Calculated properties

Task: estimate the PBE0-D3(BJ) on r²SCAN+rVV10 geometries result for the reaction B-N + H2 → B-H + H-N of one molecule with one B-N bond in amorphous sp²-bonded BN (at one 1.45 Å bond picked as typical, with the attacked B bonded to 3 N, and the leaving N to 3 B at angles of 116° and 130° to the bond) (remark: not checked against measurements; the glass is a bond-switching model).
Answer: encounter complex energy relative to the infinitely separated molecule and glass 1.16 eV

Q: What does DFT-r2SCAN give for oxygen-vacancy–hydrogen complex near the interface of an amorphous Al2O3 film on amorphous InGaZnO4 (at a depth of 1.5 Å in amorphous InGaZnO4 from interface 1) (remark: one site in one model; a nearby site is lower; a lower state of another sort isn't counted; a lower structure may be missing; the passivant doesn't stay bonded at the defect; not checked against measurements)?
A: The E_reaction (passivation, H2 reservoir) at E_F = E_midgap of amorphous InGaZnO4, negative for exothermic is -1.57 eV.

Q: What does ωB97X-D3(BJ) give for gaseous MnI (name: manganese monoiodide)?
A: The ZPVE is 0.015 eV and the harmonic frequency is 247 cm⁻¹.

Task: estimate the r²SCAN+rVV10//rev-vdW-DF2 result for the dissociation of Mo(HCl)NCl2* into MoNCl2* and HCl* on Mo/N-terminated β-Mo2N(001) (remark: this method puts whole depositions too far uphill; a bond is so stretched that an adsorbate may be little more than its pieces).
Answer: reaction energy with each species adsorbed separately 0.03 eV

Q: What does rev-vdW-DF2 give for an adlayer of EtCp on Si-terminated NiSi2(111) (cell cross-section 1.15 nm^2)?
A: The work function at a coverage of 0.9 per nm² is 4.17 eV, the Δq_Bader per adsorbate (mean, negative for electron gain) at 0.9 nm⁻² is -1.53 e, the work function at a coverage of 1.7 per nm² is 4.03 eV, the Δq_Bader per adsorbate (mean, negative for electron gain) at 1.7 nm⁻² is -1.56 e, the work function at a coverage of 2.6 per nm² is 4.06 eV and the Δq_Bader per adsorbate (mean, negative for electron gain) at 2.6 nm⁻² is -0.90 e.

Q: What does B2GP-PLYP-D3(BJ)//ωB97X-D3(BJ) give for the reaction GaClI(g) + e⁻ → GaCl⁻(g) + I(g) (remark: not checked against measurements)?
A: The reaction threshold energy from thermochemistry at 0 K is 0.78 eV.

Q: What does optB88-vdW//r²SCAN+rVV10 give for the reaction MoCl5 → MoCl4* + Cl* at a full inhibitor layer of butanal (bound by butanal → C4H7O* + ½ H2; 5.9 per nm²), less one molecule per cell, on clean Mo(110) (simulation cell cross-section 1.54 nm²) (remark: not checked against measurements; the inhibitors move aside, over an unknown barrier; the top may be a constrained point on the way into the layer)?
A: The ΔE‡ relative to the separated reactants is -0.25 eV.

Q: What does scalar-relativistic ωB97M-V give for an isolated pair of neutral Sn and Tl atoms (lowest electronic state found, relative to the separate atoms) (remark: not checked against measurements)?
A: The interaction potential at an internuclear distance of 0.9 Å is 544.9 eV, the interaction potential at an internuclear distance of 1 Å is 348.4 eV and the interaction potential at an internuclear distance of 1.1 Å is 224.8 eV.

Q: What does r²SCAN+rVV10 give for anatase TiO2 with 2 Gd for Ti and 1 O vacancy in 8 formula units (lowest arrangement found, stress-free, space group P1) (remark: not checked against measurements; the anatase cell is probably only metastable; the anatase cell is partly reconstructed)?
A: The shortest unit-cell edge is 3.552 angstrom, the second-longest unit-cell edge is 3.587 angstrom, the largest of the lattice constants a, b and c is 10.758 angstrom, the unit-cell volume per formula unit (V/Z) is 33.88 Å3 and the maximum ionic displacement relative to the ideal sites is 1.51 angstrom.

Task: estimate the LAK on r²SCAN geometries result for a Ga atom (bonded to 4 O; to 5 O without the defect; 2.33 Å from the defect) at an O vacancy holding one H (charge +1; as H on metal; the missing O was bonded to 3 Ga and 1 Zn; nearest metals Ga at 1.8 Å, Ga at 2.2 Å, Ga at 2.3 Å, Zn at 2.3 Å and Ga at 2.9 Å) in a-InGaZnO (In:Ga:Zn = 1:3:2) (remark: such values missed their lab check; a learned potential made the glass).
Answer: ⁷¹Ga quadrupole coupling C_Q (eQV_zz/h) 10.9 MHz

Q: What does rev-vdW-DF2 give for Ru(CO)* on Ru(0001) (remark: this method missed its lab check)?
A: The formation energy referenced to solid Ru and gas-phase CH4, H2O and H2 is 2.26 eV.

Q: What does transition-state theory on r²SCAN+rVV10 give for the etch step CH3Cl(g) → CH3 (on 1 O) + Cl (on 1 Al) (CH3Cl breaking its C-Cl bond) on bare α-Al2O3(0001) (1.37 nm² cell) (remark: not checked against measurements)?
A: The lg(r/s⁻¹) per free surface site at 250 °C, starting from the gas at a pressure of 1 Torr is -0.9, the lg(r/s⁻¹) per free surface site at 600 °C, starting from the gas at a pressure of 1 Torr is 0.1, the log10 of the first-order rate constant in s⁻¹ for reaction of the adsorbed reactant at 25 °C is -6.8, the log10 of the first-order rate constant in s⁻¹ for reaction of the adsorbed reactant at 250 °C is 1.2 and the log10 of the first-order rate constant in s⁻¹ for reaction of the adsorbed reactant at 600 °C is 5.5.

Task: estimate the ωB97M-V//ωB97X-D3(BJ) result for the reaction SeH(SH)(g) + e⁻ → SeH⁻(g) + SH(g) (remark: not checked against measurements).
Answer: reaction threshold energy from thermochemistry at 0 K 0.25 eV

Q: What does DFT-r2SCAN give for an O atom (bonded to 2 In and 1 Ga; 3.12 Å from the defect) at interstitial H (charge -1; as a hydroxyl; nearest metals Zn at 2.5 Å, Ga at 2.8 Å, In at 2.8 Å, In at 3.0 Å and In at 3.0 Å) in a-InGaZnO (In:Ga:Zn = 2:1:1) (remark: not checked against measurements; a learned potential made the glass; it may ionize in a larger cell; metals trap two of the electrons, and in HSE06 such forms are almost never as stable as charge +1; without the cell's charged background, about 0.2 eV higher per unit of positive charge; with the core hole its sign may differ)?
A: The O 1s binding energy shift in the initial-state approximation, relative to the O mean in the pristine film is -0.05 eV and the initial-state O 1s core-level binding energy shift relative to the same atom in the defect-free structure is -0.01 eV.

Task: estimate the scalar-relativistic CCSD(T) result for a free pair of neutral arsenic and bromine atoms (b = 0 trajectory on the lowest electronic state found, as a function of relative translational energy) (remark: not checked against measurements).
Answer: r_min at 1 eV 1.809 angstrom, r_min at 3 eV 1.727 angstrom, r_min at 10 eV 1.564 angstrom, r_min at 30 eV 1.350 angstrom, r_min at 100 eV 1.071 angstrom and r_min at 300 eV 0.824 angstrom

Q: What does transition-state theory with Eckart tunneling on CCSD(T)//ωB97X-D3(BJ) give for the homogeneous gas-phase protolytic reaction between SiCl4 and CH3OH producing SiCl3OCH3 and HCl (remark: the same calculation in ωB97M-V missed its lab check on rates)?
A: The decadic logarithm of the reaction rate constant in cm³ per molecule per second at 100 °C in the high-pressure limit is -24.4, the decadic logarithm of the reaction rate constant in cm³ per molecule per second at 200 °C in the high-pressure limit is -22.2, the decadic logarithm of the reaction rate constant in cm³ per molecule per second at 300 °C in the high-pressure limit is -20.7 and the decadic logarithm of the reaction rate constant in cm³ per molecule per second at 400 °C in the high-pressure limit is -19.7.